First-principles data

HfZrC2 [R-3m], (11-20) surface, 6.6 Å film / PBEsol / average distance from each atom to its closest neighbor: 2.164 Å / extent of the slab's atomic coordinates along the surface normal: 4.693 Å / shortest interatomic distance: 2.149 Å
PdNiGe [P4/nmm, no. 129], (100) surface plane, 3.6 Å thick film / PBE / average distance from each atom to its closest neighbor: 2.446 Å / extent of the slab's atomic coordinates along the surface normal: 2.034 Å / shortest interatomic distance: 2.405 Å
HfZrSi2 [P21/m], (010) surface, 3.8 Å film / PBE / average distance from each atom to its closest neighbor: 2.575 Å / extent of the slab's atomic coordinates along the surface normal: 2.128 Å / shortest interatomic distance: 2.431 Å
CaV<sub>2</sub>As<sub>2</sub> [P-3m1, no. 164], (11-20) surface plane, 5.9 Å thick film / PBE / average distance from each atom to its closest neighbor: 2.493 Å / extent of the slab's atomic coordinates along the surface normal: 4.641 Å / shortest interatomic distance: 2.218 Å
PbCdTe2 [Pmn21], (100) surface, 9.1 Å film / PBE / average distance from each atom to its closest neighbor: 2.998 Å / extent of the slab's atomic coordinates along the surface normal: 7.980 Å / shortest interatomic distance: 2.898 Å
Ru<sub>2</sub>GeSi [P2<sub>1</sub>, no. 4], (001) surface plane, 4.8 Å thick film / PBE / average distance from each atom to its closest neighbor: 2.448 Å / extent of the slab's atomic coordinates along the surface normal: 3.742 Å / shortest interatomic distance: 2.382 Å
B2 TiZn, (110) surface plane, 8.8 Å thick film / PBEsol / average distance from each atom to its closest neighbor: 2.691 Å / extent of the slab's atomic coordinates along the surface normal: 7.075 Å / shortest interatomic distance: 2.671 Å
Bi3SbSe3Te3 [Cm], sheet, 2 layers / r2SCAN+D3(BJ) / average distance from each atom to its closest neighbor: 2.909 Å / z<sub>max</sub> − z<sub>min</sub> of the atomic positions: 17.48 Å / mean interlayer distance: 10.13 Å
rocksalt LiI, (110) surface plane, 8.4 Å thick film / PBEsol / average distance from each atom to its closest neighbor: 2.756 Å / extent of the slab's atomic coordinates along the surface normal: 6.554 Å / shortest interatomic distance: 2.726 Å
Ga<sub>2</sub>Se<sub>3</sub>, film, in (010) orientation,, ≈12 Å thick, Se → S substitution at the outermost Se sites / PBE / average distance from each atom to its closest neighbor: 2.367 Å / z<sub>max</sub> − z<sub>min</sub> of the atomic positions: 10.02 Å / d<sub>NN</sub> between a substituted site and the rest of the film: 2.224 Å
Ga<sub>3</sub>SbAs<sub>2</sub> [P3m1, no. 156], (11-20) surface plane, 4.2 Å thick film / PBE / average distance from each atom to its closest neighbor: 2.482 Å / extent of the slab's atomic coordinates along the surface normal: 2.976 Å / shortest interatomic distance: 2.444 Å
Co<sub>3</sub>Ge<sub>2</sub> [P-6m2, no. 187], (11-20) surface plane, 5.8 Å thick film / PBEsol / average distance from each atom to its closest neighbor: 2.353 Å / extent of the slab's atomic coordinates along the surface normal: 4.275 Å / shortest interatomic distance: 2.272 Å
MoN [P6<sub>3</sub>/mmc, no. 194], (11-20) surface plane, 4.3 Å thick film / PBE / average distance from each atom to its closest neighbor: 2.070 Å / extent of the slab's atomic coordinates along the surface normal: 2.734 Å / shortest interatomic distance: 2.044 Å
alpha-GeTe [R3m], (11-20) surface, 4.2 Å film / PBE / average distance from each atom to its closest neighbor: 2.797 Å / extent of the slab's atomic coordinates along the surface normal: 2.189 Å / shortest interatomic distance: 2.797 Å
BaSrHf₂O₆ (barium strontium hafnium oxide) [#121], (100) slab, slab thickness = 8.7 Å / PBEsol / average distance from each atom to its closest neighbor: 2.118 Å / extent of the slab's atomic coordinates along the surface normal: 7.790 Å / shortest interatomic distance: 1.918 Å
Ti<sub>4</sub>S<sub>4</sub>Te<sub>3</sub>Se, 2D sheet / PBEsol / average distance from each atom to its closest neighbor: 2.502 Å / z<sub>max</sub> − z<sub>min</sub> of the atomic positions: 3.366 Å / unit-cell edge length a: 6.856 Å / Se–neighbour distance averaged over the 3 closest atoms: 2.582 Å / Te–neighbour distance averaged over the 3 closest atoms: 2.805 Å